Relaxed structures from a DFT study of the aqueous equilibrium [Co(C6H5O7)(H2O)3] ⇌ [Co(C6H4O7)(H2O)3]⁻ + H⁺; ligand, in any protonation state: citrate

They can include metastable forms and fragments. Learned potentials proposed many of the starting structures.

A dissolved species (6 C, 1 Co, 10 H and 10 O atoms, charge -1, singlet), relaxed in B3LYP-D4 in a continuum of water:
27
pbc="F F F"
Co 0.509 -0.719 -1.102
O 0.536 0.736 -0.021
C -0.335 0.474 1.052
C 0.468 -0.313 2.103
C 1.25 -1.509 1.543
O 1.334 -1.735 0.265
O 1.827 -2.258 2.345
C -0.901 1.805 1.529
C -1.704 2.555 0.447
O -1.882 2.022 -0.692
O -2.158 3.683 0.776
C -1.481 -0.452 0.594
O -1.18 -1.163 -0.451
O -2.545 -0.57 1.2
H 1.221 0.363 2.542
H -0.158 -0.678 2.932
H -1.553 1.662 2.404
H -0.072 2.454 1.853
O 2.279 -0.296 -1.855
O 0.414 -2.274 -2.358
O -0.359 0.486 -2.397
H 2.304 0.599 -2.237
H -0.99 0.028 -2.977
H 1.277 -2.695 -2.51
H -0.903 1.08 -1.8
H 2.964 -0.304 -1.164
H -0.163 -2.98 -2.02

A dissolved species (6 C, 1 Co, 10 H and 10 O atoms, charge -1, singlet), relaxed in B3LYP-D4 in a continuum of water:
27
pbc="F F F"
Co -0.47 0.409 -1.5
O 0.605 0.421 0.002
C -0.19 0.021 1.104
C -0.341 -1.512 1.12
C -0.828 -2.155 -0.176
O -0.9 -1.461 -1.257
O -1.125 -3.363 -0.157
C 0.467 0.53 2.4
C 1.946 0.207 2.531
O 2.656 0.197 1.412
O 2.485 0.012 3.611
C -1.584 0.654 0.914
O -1.861 0.922 -0.322
O -2.365 0.854 1.847
H 0.644 -1.961 1.331
H -1.012 -1.83 1.932
H 0.398 1.631 2.424
H -0.055 0.144 3.284
O 1.004 -0.14 -2.687
O -0.055 2.179 -1.935
O -1.722 0.429 -3.045
H 2.017 0.319 0.629
H 1.632 -0.714 -2.216
H 1.492 0.679 -2.889
H 0.319 2.578 -1.136
H -1.565 -0.297 -3.673
H -1.592 1.249 -3.551

A dissolved species (6 C, 1 Co, 12 H and 11 O atoms, charge -1, singlet), relaxed in B3LYP-D4 in a continuum of water:
30
pbc="F F F"
Co 0.518 -0.138 -1.435
O -0.727 0.154 -0.118
C -0.154 0.17 1.16
C -0.833 1.258 1.994
C -0.703 2.695 1.475
O -1.354 3.574 2.094
O 0.064 2.948 0.492
C -0.289 -1.233 1.862
C -1.539 -1.962 1.413
O -2.559 -2.006 2.098
O -1.488 -2.572 0.249
C 1.362 0.407 1.038
O 1.841 0.176 -0.15
O 2.075 0.712 1.994
H -0.431 1.248 3.02
H -1.905 1.019 2.081
H -0.317 -1.108 2.951
H 0.576 -1.861 1.607
O 0.519 -1.993 -1.141
O 1.89 -0.321 -2.883
O -0.881 -0.441 -2.795
O 0.407 1.793 -1.806
H 0.259 2.237 -0.905
H 1.862 -1.217 -3.259
H 1.315 -2.218 -0.635
H -1.421 -1.218 -2.57
H -1.503 0.305 -2.839
H 1.238 2.155 -2.155
H 2.791 -0.222 -2.529
H -0.616 -2.342 -0.306

A dissolved species (6 C, 1 Co, 12 H and 11 O atoms, charge -1, singlet), relaxed in B3LYP-D4 in a continuum of water:
30
pbc="F F F"
Co 0.22 -0.224 -1.474
O -0.926 -0.237 -0.031
C -0.314 0.103 1.197
C -0.9 1.435 1.774
C -0.23 2.767 1.434
O -0.045 3.583 2.365
O 0.088 3.021 0.222
C -0.615 -0.981 2.253
C -0.165 -2.419 1.997
O 0.79 -2.64 1.18
O -0.728 -3.317 2.666
C 1.2 0.261 0.972
O 1.584 0.182 -0.27
O 1.986 0.492 1.891
H -0.942 1.371 2.868
H -1.94 1.487 1.413
H -1.7 -0.983 2.438
H -0.142 -0.688 3.205
O 0.53 -2.114 -1.273
O 1.507 -0.257 -2.998
O -1.216 -0.678 -2.747
O -0.203 1.616 -1.795
H -0.111 2.189 -0.914
H 2.276 0.323 -2.862
H 1.357 -2.366 -1.717
H -1.589 -1.556 -2.557
H -1.958 -0.054 -2.676
H 0.412 2.01 -2.436
H 1.118 0.011 -3.848
H 0.653 -2.334 -0.277

A dissolved species (6 C, 1 Co, 10 H and 10 O atoms, charge -1, singlet), relaxed in B3LYP-D4 in a continuum of water:
27
pbc="F F F"
Co 0.87 -0.058 1.399
O -0.375 -0.52 0.063
C -0.046 0.229 -1.089
C -0.574 1.669 -0.94
C -0.198 2.396 0.346
O 0.374 1.772 1.321
O -0.477 3.603 0.442
C -0.64 -0.459 -2.33
C -2.106 -0.835 -2.201
O -2.864 -0.876 -3.161
O -2.527 -1.176 -0.992
C 1.494 0.285 -1.18
O 2.082 0.171 -0.03
O 2.102 0.457 -2.238
H -1.677 1.643 -0.96
H -0.26 2.295 -1.788
H -0.515 0.16 -3.227
H -0.103 -1.407 -2.502
O 2.129 0.361 2.738
O -0.452 -0.308 2.845
O 1.393 -1.954 1.496
H -1.755 -1.015 -0.335
H 2.946 -0.117 2.537
H -0.972 -1.125 2.752
H 0.045 -0.402 3.677
H 1.345 -2.321 2.395
H 0.763 -2.468 0.961

A dissolved species (6 C, 1 Co, 10 H and 10 O atoms, charge -1, singlet), relaxed in B3LYP-D4 in a continuum of water:
27
pbc="F F F"
Co 0.799 0.833 0.947
O 0.586 -0.196 -0.549
C -0.796 -0.273 -0.818
C -1.445 -1.306 0.124
C -1.167 -1.124 1.608
O -0.243 -0.306 2.012
O -1.811 -1.792 2.43
C -1.02 -0.611 -2.305
C -0.27 -1.875 -2.754
O -0.828 -2.992 -2.559
O 0.863 -1.722 -3.292
C -1.405 1.11 -0.496
O -0.71 1.781 0.377
O -2.454 1.533 -0.979
H -1.053 -2.302 -0.137
H -2.535 -1.35 -0.016
H -0.676 0.245 -2.902
H -2.098 -0.746 -2.47
O 2.396 -0.159 1.54
O 1.014 2.074 2.503
O 1.997 2.01 -0.076
H 3.006 -0.355 0.808
H 1.915 1.752 -1.012
H 0.271 1.989 3.125
H 2.136 -1.024 1.902
H 1.808 1.866 3.025
H 1.72 2.943 -0.039

A dissolved species (6 C, 1 Co, 10 H and 10 O atoms, charge -1, singlet), relaxed in B3LYP-D4 in a continuum of water:
27
pbc="F F F"
Co 0.189 -0.736 -1.27
O 0.221 0.744 -0.199
C -0.658 0.511 0.879
C 0.029 -0.399 1.916
C 0.613 -1.698 1.381
O 0.735 -1.888 0.103
O 1.001 -2.562 2.18
C -1.109 1.855 1.484
C 0.065 2.755 1.897
O 0.458 3.623 1.067
O 0.571 2.574 3.041
C -1.881 -0.248 0.315
O -1.61 -0.912 -0.771
O -2.991 -0.257 0.844
H 0.876 0.155 2.352
H -0.647 -0.647 2.746
H -1.717 2.375 0.731
H -1.737 1.644 2.36
O 2.069 -0.469 -1.795
O 0.073 -2.332 -2.469
O -0.369 0.384 -2.792
H 2.626 -1.21 -1.495
H 0.345 0.529 -3.437
H 0.596 -2.249 -3.285
H -0.578 1.267 -2.435
H 2.415 0.313 -1.329
H 0.417 -3.122 -2.019

A dissolved species (6 C, 1 Co, 10 H and 10 O atoms, charge -1, singlet), relaxed in B3LYP-D4 in a continuum of water:
27
pbc="F F F"
Co -1.011 -0.177 0.836
O -0.428 -0.566 -0.851
C 0.805 -0.029 -1.225
C 1.942 -0.588 -0.343
C 1.795 -0.504 1.165
O 0.617 -0.463 1.703
O 2.807 -0.547 1.88
C 0.749 1.514 -1.254
C 0.192 2.244 -0.044
O -0.646 1.656 0.748
O 0.487 3.436 0.133
C 1.125 -0.487 -2.699
O 2.215 -0.079 -3.18
O 0.29 -1.215 -3.291
H 2.905 -0.138 -0.614
H 2.028 -1.67 -0.548
H 0.078 1.813 -2.079
H 1.735 1.938 -1.481
O -2.795 0.171 0.06
O -1.825 0.103 2.66
O -1.477 -2.087 1.003
H -1.124 0.092 3.335
H -1.066 -2.523 0.235
H -2.672 0.175 -0.907
H -2.236 0.982 2.736
H -1.07 -2.499 1.786
H -3.422 -0.551 0.237

A dissolved species (6 C, 1 Co, 10 H and 10 O atoms, charge -1, quintet), relaxed in B3LYP-D4 in a continuum of water:
27
pbc="F F F"
Co 1.533 0.243 -0.961
O -0.034 1.131 -0.41
C -0.999 0.23 0.058
C -0.685 -0.124 1.531
C 0.727 -0.627 1.838
O 1.654 -0.528 0.954
O 0.937 -1.105 2.968
C -2.377 0.931 -0.06
C -3.567 0.337 0.675
O -4.294 1.022 1.384
O -3.829 -0.944 0.493
C -0.919 -1.068 -0.795
O 0.195 -1.284 -1.364
O -1.897 -1.848 -0.869
H -1.394 -0.869 1.92
H -0.824 0.792 2.13
H -2.648 0.993 -1.127
H -2.246 1.954 0.312
O 1.921 0.746 -2.689
O 3.345 -1.035 -1.017
O 2.742 1.856 -0.131
H -3.101 -1.381 -0.085
H 2.609 0.235 -3.143
H 3.307 -1.509 -0.169
H 3.308 -1.725 -1.699
H 2.92 1.667 0.805
H 3.618 1.91 -0.548

A dissolved species (6 C, 1 Co, 10 H and 10 O atoms, charge -1, quintet), relaxed in B3LYP-D4 in a continuum of water:
27
pbc="F F F"
Co -1.263 -0.59 -0.235
O 0.475 -0.691 0.379
C 1.077 0.569 0.387
C 0.646 1.261 1.706
C -0.862 1.341 2
O -1.707 0.619 1.348
O -1.216 2.105 2.917
C 2.585 0.398 0.252
C 3.006 -0.311 -1.05
O 4.244 -0.405 -1.259
O 2.113 -0.76 -1.83
C 0.509 1.428 -0.794
O -0.604 1.011 -1.279
O 1.109 2.441 -1.16
H 1.057 2.281 1.734
H 1.098 0.707 2.545
H 3.098 1.369 0.307
H 2.952 -0.206 1.098
O -0.505 -1.82 -1.856
O -1.998 -2.262 0.789
O -3.138 -0.405 -1.161
H -0.912 -1.661 -2.722
H 0.422 -1.477 -1.92
H -2.684 -2.792 0.351
H -2.326 -2.088 1.687
H -3.914 -0.486 -0.582
H -3.262 0.424 -1.654

A dissolved species (6 C, 1 Co, 8 H and 9 O atoms, charge -1, quintet), relaxed in B3LYP-D4 in a continuum of water:
24
pbc="F F F"
Co 0.867 1.303 -1.276
O -0.253 0.766 0.087
C -0.08 -0.611 0.338
C -0.806 -1.424 -0.762
C -0.409 -1.162 -2.218
O 0.206 -0.07 -2.534
O -0.732 -2 -3.074
C -0.677 -0.964 1.701
C -0.049 -0.222 2.853
O 1.024 0.351 2.826
O -0.802 -0.278 3.957
C 1.438 -0.952 0.255
O 2.119 -0.114 -0.438
O 1.89 -1.983 0.77
H -1.882 -1.191 -0.695
H -0.701 -2.501 -0.572
H -0.559 -2.04 1.905
H -1.758 -0.762 1.695
O -0.743 2.658 -1.904
O 2.104 2.542 -1.735
H -0.345 0.178 4.69
H -1.588 2.184 -1.975
H -0.593 3.043 -2.783
H 2.327 3.251 -1.111

A dissolved species (6 C, 1 Co, 10 H and 10 O atoms, charge -1, quintet), relaxed in B3LYP-D4 in a continuum of water:
27
pbc="F F F"
Co 0.55 -0.261 1.93
O -0.921 0.089 0.288
C -0.274 -0.318 -0.929
C -0.365 -1.849 -1
C 0.228 -2.699 0.127
O 0.627 -2.168 1.224
O 0.281 -3.928 -0.073
C -0.983 0.274 -2.155
C -0.865 1.767 -2.336
O -0.911 2.334 -3.409
O -0.739 2.426 -1.176
C 1.211 0.128 -0.864
O 1.679 0.298 0.315
O 1.856 0.272 -1.91
H -1.432 -2.12 -1.064
H 0.098 -2.186 -1.939
H -2.059 0.045 -2.076
H -0.618 -0.204 -3.072
O 2.012 -0.497 3.096
O 0.614 1.909 2.317
O -0.927 -0.43 3.026
H 2.359 -1.401 3.03
H -1.767 -0.335 2.55
H 0.697 2.113 3.263
H -1.066 1.054 0.258
H -0.687 3.389 -1.326
H 1.402 2.299 1.904

A dissolved species (6 C, 1 Co, 10 H and 10 O atoms, charge -1, quintet), relaxed in B3LYP-D4 in a continuum of water:
27
pbc="F F F"
Co 1.013 -0.034 1.477
O -0.212 -0.499 0.095
C 0.001 0.261 -1.073
C -0.622 1.664 -0.909
C -0.208 2.476 0.32
O 0.38 1.899 1.305
O -0.495 3.688 0.337
C -0.614 -0.475 -2.28
C -2.048 -0.934 -2.08
O -2.859 -0.993 -2.993
O -2.379 -1.328 -0.858
C 1.537 0.414 -1.269
O 2.223 0.213 -0.207
O 2.006 0.732 -2.371
H -1.718 1.554 -0.842
H -0.421 2.273 -1.802
H -0.568 0.141 -3.185
H -0.031 -1.393 -2.47
O 2.363 0.277 2.675
O -0.487 -0.325 2.974
O 1.439 -2.189 1.564
H -1.588 -1.137 -0.246
H 3.227 -0.132 2.505
H -1.225 0.297 2.862
H -0.888 -1.209 2.958
H 1.406 -2.566 2.458
H 0.769 -2.675 1.055

A dissolved species (6 C, 1 Co, 8 H and 9 O atoms, charge -1, quintet), relaxed in B3LYP-D4 in a continuum of water:
24
pbc="F F F"
Co -0.683 1.281 -1.266
O 0.612 0.267 -0.37
C -0.004 -0.48 0.669
C -0.769 -1.677 0.068
C -1.843 -1.389 -0.984
O -2.69 -2.262 -1.218
O -1.816 -0.275 -1.643
C 1.079 -0.99 1.633
C 1.99 0.084 2.196
O 2.483 0.023 3.311
O 2.274 1.102 1.391
C -1.025 0.453 1.387
O -1.481 1.389 0.637
O -1.359 0.253 2.56
H -1.231 -2.269 0.87
H -0.03 -2.33 -0.428
H 0.63 -1.542 2.467
H 1.728 -1.69 1.079
O -1.1 2.952 -1.797
O 0.313 0.881 -3.155
H 1.753 0.99 0.536
H -0.597 3.702 -1.441
H 0.746 0.011 -3.148
H 1.021 1.516 -3.355

A dissolved species (6 C, 1 Co, 12 H and 11 O atoms, charge -1, quintet), relaxed in B3LYP-D4 in a continuum of water:
30
pbc="F F F"
Co 1.78 0.067 0.447
O 0.101 0.768 0.704
C -1.007 0.321 -0.034
C -1.462 1.514 -0.929
C -2.82 1.451 -1.611
O -3.193 0.323 -2.189
O -3.544 2.436 -1.671
C -2.137 -0.079 0.931
C -1.767 -1.125 1.986
O -2.299 -1.027 3.117
O -0.97 -2.056 1.641
C -0.542 -0.843 -0.945
O 0.69 -1.126 -0.906
O -1.37 -1.394 -1.712
H -1.463 2.411 -0.298
H -0.713 1.671 -1.723
H -2.981 -0.497 0.359
H -2.504 0.829 1.431
O 1.549 -1.398 1.983
O 3.005 1.043 1.485
O 2.287 1.383 -1.181
O 3.318 -1.254 -0.269
H 3.11 0.651 2.365
H 3.15 1.81 -1.053
H 0.609 -1.734 1.886
H 4.164 -0.812 -0.45
H 2.124 -2.162 1.814
H 3.056 -1.675 -1.105
H 2.347 0.93 -2.038
H -2.516 -0.429 -2.034

A dissolved species (6 C, 1 Co, 10 H and 10 O atoms, charge -1, quintet), relaxed in B3LYP-D4 in a continuum of water:
27
pbc="F F F"
Co -0.175 1.009 -1.622
O -0.849 0.298 -0.005
C 0.135 -0.217 0.87
C 0.369 -1.743 0.57
C 1.754 -2.164 0.105
O 2.141 -1.831 -1.108
O 2.5 -2.82 0.827
C -0.363 -0.069 2.323
C -0.794 1.329 2.721
O -0.639 1.782 3.844
O -1.409 2.042 1.784
C 1.448 0.596 0.657
O 1.504 1.237 -0.451
O 2.347 0.568 1.508
H 0.146 -2.331 1.468
H -0.353 -2.018 -0.21
H 0.4 -0.42 3.028
H -1.251 -0.713 2.443
O -0.197 2.639 -2.408
O 0.642 -0.434 -2.565
O -2.148 0.511 -2.434
H 1.466 -1.279 -1.689
H -1.388 1.511 0.926
H -0.67 3.351 -1.948
H -0.002 -0.968 -3.056
H -2.432 -0.381 -2.174
H -2.182 0.516 -3.405

A dissolved species with 12 outer waters (6 C, 1 Co, 34 H and 22 O atoms, charge -1, singlet), relaxed in B3LYP-D4 in a continuum of water:
63
pbc="F F F"
Co 0.523 -1.43 -0.477
O 0.483 0.261 0.234
C -0.234 0.193 1.447
C 0.728 -0.302 2.545
C 1.627 -1.472 2.148
O 1.593 -2.005 0.974
O 2.429 -1.898 3.004
C -0.836 1.562 1.757
C -1.978 1.963 0.823
O -2.009 1.49 -0.357
O -2.836 2.772 1.268
C -1.343 -0.866 1.305
O -1.039 -1.812 0.482
O -2.405 -0.847 1.936
H 1.405 0.521 2.819
H 0.194 -0.587 3.465
H -1.193 1.601 2.795
H -0.04 2.32 1.662
O 2.114 -1.052 -1.539
O 0.396 -3.284 -1.203
O -0.599 -0.745 -1.936
H 2.025 -0.178 -2.033
H -1.304 -1.426 -2.123
H 0.991 -3.418 -1.988
H -1.056 0.022 -1.531
H 2.952 -0.985 -1
H -0.522 -3.406 -1.531
O -0.065 2.776 -1.879
H -0.556 3.264 -2.557
H -0.751 2.296 -1.361
O 4.759 -2.619 1.794
H 4.705 -3.52 1.438
H 3.901 -2.479 2.27
O 4.387 -0.771 -0.159
H 5.185 -0.712 -0.706
H 4.574 -1.465 0.529
O -4.303 0.63 -1.451
H -4.2 0.616 -2.415
H -3.447 0.997 -1.101
O -2.706 3.847 3.771
H -2.742 3.449 2.865
H -3.379 4.543 3.76
O -5.202 3.032 -0.133
H -4.351 2.999 0.367
H -5.139 2.241 -0.702
O -2.252 -2.829 -2.086
H -2.958 -2.571 -1.434
H -2.712 -3.104 -2.893
O 2.855 1.525 0.448
H 1.975 1.069 0.367
H 3.502 0.805 0.305
O -4.098 -1.888 -0.307
H -3.612 -1.687 0.517
H -4.239 -1.003 -0.722
O 2.231 -3.28 -3.175
H 2.374 -2.384 -2.799
H 1.881 -3.129 -4.066
O 1.923 1.209 -2.869
H 1.692 1.013 -3.79
H 1.176 1.767 -2.528
O 3.025 2.652 2.926
H 3.518 3.476 2.802
H 2.982 2.244 2.024

A dissolved species with 12 outer waters (6 C, 1 Co, 34 H and 22 O atoms, charge -1, singlet), relaxed in B3LYP-D4 in a continuum of water:
63
pbc="F F F"
Co 0.227 -1.079 -0.723
O 0.273 0.442 0.297
C -0.287 0.137 1.554
C 0.816 -0.504 2.419
C 1.61 -1.6 1.717
O 1.39 -1.925 0.495
O 2.51 -2.193 2.354
C -0.856 1.415 2.157
C -1.925 2.085 1.287
O -2.414 1.473 0.299
O -2.26 3.264 1.623
C -1.404 -0.908 1.365
O -1.268 -1.611 0.285
O -2.303 -1.101 2.188
H 1.543 0.277 2.695
H 0.423 -0.918 3.36
H -1.292 1.213 3.148
H -0.039 2.135 2.314
O 1.741 -0.525 -1.812
O 0.159 -2.794 -1.717
O -1.041 -0.175 -1.924
H 2.313 0.179 -1.391
H -0.61 0.572 -2.446
H 1.063 -3.052 -2.014
H -1.646 0.289 -1.306
H 2.323 -1.315 -1.949
H -0.445 -2.77 -2.498
O 3.265 1.414 -0.778
H 3.931 1.708 -1.419
H 2.59 2.129 -0.758
O -4.741 -1.832 0.889
H -3.939 -1.594 1.4
H -4.376 -2.333 0.132
O -1.899 -2.355 -3.42
H -1.795 -1.424 -3.129
H -1.938 -2.336 -4.388
O -2.568 3.008 -2.034
H -1.827 2.649 -2.557
H -2.589 2.45 -1.221
O 3.938 -3.653 0.408
H 4.876 -3.437 0.526
H 3.467 -3.153 1.117
O 2.971 -1.619 5.01
H 3.684 -2.22 5.274
H 2.809 -1.826 4.059
O -1.039 4.759 -0.408
H -1.458 4.406 0.407
H -1.579 4.334 -1.111
O -0.088 1.959 -3.104
H 0.417 2.336 -2.332
H 0.53 1.905 -3.849
O -1.083 4.546 3.705
H -1.511 4.062 2.951
H -1.558 5.388 3.756
O -3.124 -3.273 -0.97
H -2.438 -2.767 -0.482
H -2.928 -3.068 -1.904
O 0.916 2.796 -0.765
H 0.57 1.986 -0.302
H 0.298 3.535 -0.553
O 2.872 -2.965 -2.022
H 3.441 -3.293 -2.734
H 3.303 -3.231 -1.167

A dissolved species with 12 outer waters (6 C, 1 Co, 34 H and 22 O atoms, charge -1, singlet), relaxed in B3LYP-D4 in a continuum of water:
63
pbc="F F F"
Co -0.623 0.549 -0.949
O 0.547 0.419 0.499
C -0.226 0.364 1.684
C -0.746 -1.07 1.899
C -1.426 -1.702 0.693
O -1.424 -1.123 -0.445
O -1.974 -2.821 0.833
C 0.618 0.842 2.889
C 2.063 0.388 2.87
O 2.713 0.546 1.73
O 2.645 -0.048 3.858
C -1.438 1.298 1.493
O -1.764 1.472 0.254
O -2.049 1.802 2.438
H 0.106 -1.721 2.158
H -1.441 -1.114 2.751
H 0.661 1.943 2.875
H 0.157 0.531 3.832
O 0.558 -0.452 -2.161
O 0.142 2.173 -1.548
O -2.011 0.622 -2.337
H 2.021 0.691 1.006
H 1.096 -1.096 -1.635
H 1.22 0.161 -2.579
H 0.218 2.791 -0.794
H -2.061 -0.218 -2.877
H -1.939 1.399 -2.934
O -2.599 3.959 -0.631
H -2.425 3.034 -0.347
H -2.41 3.943 -1.59
O 0.763 -4.166 -1.67
H 1.21 -4.114 -2.528
H 1.104 -3.393 -1.162
O -1.59 3.18 -3.203
H -0.823 2.896 -2.608
H -1.194 3.544 -4.008
O -3.893 3.872 1.988
H -3.68 4.149 1.08
H -3.274 3.124 2.146
O 4.441 -2.129 0.347
H 4.556 -1.98 1.319
H 4.945 -1.416 -0.074
O -0.012 4.238 0.481
H -0.924 4.332 0.126
H 0.439 5.058 0.23
O 4.706 -1.796 3.07
H 5.575 -1.45 3.324
H 4.061 -1.125 3.389
O 2.142 1.537 -3.073
H 1.476 1.953 -2.441
H 2.991 1.557 -2.607
O -1.982 -3.817 -1.851
H -2.143 -3.479 -0.943
H -1.008 -3.98 -1.853
O 1.8 -1.991 -0.313
H 1.427 -1.251 0.21
H 2.766 -2.017 -0.097
O -1.903 -4.156 3.232
H -2.262 -5.033 3.035
H -1.929 -3.676 2.368
O -2.263 -1.712 -3.612
H -2.16 -2.46 -2.965
H -1.571 -1.86 -4.275

A dissolved species with 12 outer waters (6 C, 1 Co, 34 H and 22 O atoms, charge -1, singlet), relaxed in B3LYP-D4 in a continuum of water:
63
pbc="F F F"
Co -0.326 0.49 -0.433
O 0.728 0.667 1.105
C -0.14 0.573 2.225
C -0.526 -0.895 2.505
C -0.985 -1.708 1.311
O -0.985 -1.209 0.139
O -1.352 -2.893 1.497
C 0.566 1.17 3.454
C 1.941 0.582 3.723
O 2.626 0.146 2.666
O 2.43 0.526 4.838
C -1.41 1.368 1.865
O -1.636 1.414 0.591
O -2.146 1.88 2.712
H 0.344 -1.429 2.919
H -1.31 -0.946 3.276
H 0.713 2.252 3.305
H -0.045 1.041 4.356
O 1.075 -0.462 -1.401
O 0.31 2.115 -1.179
O -1.609 0.297 -1.91
H 2.057 0.269 1.833
H 1.377 -1.293 -0.919
H 1.867 0.13 -1.502
H 0.125 2.833 -0.556
H -1.66 -0.636 -2.278
H -1.409 0.903 -2.661
O 2.829 1.565 -1.653
H 3.042 1.753 -2.579
H 1.921 1.964 -1.499
O -3.121 3.299 -0.828
H -2.566 2.628 -0.372
H -2.5 3.998 -1.081
O -4.185 3.605 1.808
H -3.951 3.646 0.858
H -3.509 2.989 2.168
O 2.626 -2.716 2.304
H 3.494 -3.128 2.436
H 2.753 -1.778 2.544
O 0.774 -1.591 -3.981
H 0.66 -0.818 -4.583
H 0.94 -1.182 -3.106
O -0.676 2.253 -3.575
H -1.246 3.023 -3.72
H -0.255 2.368 -2.665
O 0.41 0.684 -5.529
H 1.25 1.067 -5.821
H 0.058 1.318 -4.857
O -1.661 -4.121 -0.98
H -0.879 -4.683 -1.089
H -1.548 -3.701 -0.092
O -1.126 -4.068 3.973
H -1.22 -3.645 3.085
H -1.542 -4.937 3.875
O -1.739 -2.142 -2.954
H -0.86 -2.105 -3.399
H -1.665 -2.839 -2.26
O 1.821 -2.727 -0.308
H 2.549 -3.112 -0.819
H 2.134 -2.726 0.632
O 2.123 3.155 1.165
H 2.64 3.194 0.347
H 1.605 2.325 1.076
